Q: What does r²SCAN+rVV10 give for the etch step *TiCl + *O + HF(g) + H2O(g) → *TiCl-F + *O-H + H2O(g) (HF splitting its H-F bond over TiCl and O, with H2O as the proton's relay) on rutile TiO2(110) slab chlorinated to 2.6 terminal Cl and 2.6 bridging Cl per square nanometer (periodic surface cell, 1.15 nm² in area) (remark: not checked against measurements; includes the strain of a crowded layer; other bonds change too; sensitive to the slab's thickness)?
A: The overall reaction energy, separated reactants to separated products is -1.31 eV.

Q: What does LC-ωPBE-D3(BJ)/SMD//B3LYP-D4 give for F⁻ attack on the germanium model cluster GeH2(GeH3)-GeH3 with Ge–Ge bond rupture in aqueous solution (direct path (no adduct), 1 extra explicit water, 1 M etchant) (remark: this method missed its lab check; the change with temperature is unreliable; with so few waters the barrier may be far off; ωB97M-V's barriers for Ge and SiGe are far above those from measured etch rates)?
A: The log10 of the Eyring rate constant per bond (s⁻¹) at 80 °C and 1 M etchant is -8.6.

Q: What does DFT-HSE06 give for the point defect Nb_Ga in Ga3AlP4 (P-43m) (ordered alloy) (remark: less sure for a partly filled d or f shell)?
A: The (+/0) donor level above the valence band is 0.70 eV and the donor ionization energy (+/0) is 1.59 eV.

Q: What does ωB97M-V/SMD//B3LYP-D4 with no outer waters give for the aqueous conversion of [Sc(NO3)(OH)(H2O)4]⁺ (distorted pentagonal bipyramidal, singlet, ligand bound by 2 O) to [Sc(NO3)(OH)(H2O)5]⁺ (dodecahedral, singlet, ligand bound by 2 O) (balanced by liquid water; ligand, in any protonation state: nitrate) (remark: not checked against measurements)?
A: The Gibbs energy change under standard-state conditions at 25 °C is 15.1 kJ mol⁻¹.

Task: estimate the r²SCAN ΔSCF on r²SCAN+rVV10 geometries result for a C atom (in C8H19MoN2S; bonded to 3 H and C; one of 6 alike) of the adsorbed product of the step O-Mo(NtBu)2(NMe2)* + H2S → O-Mo(NtBu)2(SH)* + HNMe2 (earlier: Mo(NtBu)2(NMe2)2 binds at O-H and loses NMe2 as HNMe2) on α-cristobalite SiO2(101) with 4.9 Q³ silanols/nm² (surface concentration Γ = 0.61 nm⁻²) (remark: not checked against measurements; the product may have lower forms).
Answer: core-level C 1s binding-energy shift (relative to C bonded to 3 H and C in gaseous Mo(NtBu)2(NMe2)2) 0.15 eV, initial-state part of the C 1s shift (relative to C bonded to 3 H and C in gaseous Mo(NtBu)2(NMe2)2) 0.58 eV and final-state (screening) part of the C 1s shift (relative to C bonded to 3 H and C in gaseous Mo(NtBu)2(NMe2)2) -0.43 eV

Q: What does DD-PBE0 give for H interstitial defect in a-In-Ga-Sn-Zn-O (In:Ga:Sn:Zn = 2:1:1:2 at.) (average over sites) (remark: a learned potential made the glass; not checked against measurements; in r2SCAN it would probably ionise first at some sites)?
A: The minimum single-hop migration barrier of H among metal sites, q = -1 is 0.98 eV.

Task: estimate the r²SCAN ΔSCF result for a nearest-neighbor O_P–N_P pair in GaP (charge +1, atom: N with 4 Ga at 1.96 to 2.09 Å, part of the defect) (remark: such values missed their lab check; one k-point can split like atoms by about 0.3 eV).
Answer: ΔEB(N 1s) relative to N_P (q = 0) 0.43 eV, initial-state component of the N 1s XPS chemical shift, referenced to nitrogen substituting for phosphorus in the 0 charge state 0.43 eV and final-state component of the N 1s CLS (vs. N_P with q = 0) 0.00 eV

Q: What does r²SCAN+rVV10//rev-vdW-DF2 give for the reaction Ni(iPr-amd)2* → Ni(CH3CH(CH3)NC(CH2)NCH(CH3)CH3)(iPr-amd)* + H* on Ni/Si-terminated NiSi(111) precovered with 0.6 iPr-amd per nm² (1.54 nm² cell, iPr-amd: N,N'-diisopropylacetamidinate) (remark: the same calculation in rev-vdW-DF2 missed its lab check on clean surfaces' barriers; the clean surface was searched harder than the layer; it binds differently on the clean surface)?
A: The transition-state energy relative to that on the clean surface, both referenced to the gas phase is 1.28 eV.